First-principles data

At the PBE+D3(BJ) level, a sheet of TiSnS2Se2 (P2/m) (2 layers) shows a density of states within about 0.2 eV of the Fermi level of 0.223 states/eV per atom.
According to DFT (PBE), Mg3AsSb (Pmm2) has a bulk modulus of 40 GPa.
According to hybrid DFT (HSE06), a neutral Se interstitial in Cd2SSe (P3m1) (36-atom cell) has a theoretical widest gap near the Fermi level of 1.535 eV and a theoretical gap between filled and empty levels of 1.535 eV.
According to DFT (PBEsol), Cd4SSe3 (Cm) has a lattice constant a of 15.72 Å, a lattice constant b of 4.258 Å and a lattice constant c of 7.370 Å.